t-zirconium oxide, (101) face, 8.8 Å film; DFT-PBEsol; electron affinity: 3.17 eV [expt.: ZrO2 (phase not stated): electron affinity 2.4 eV]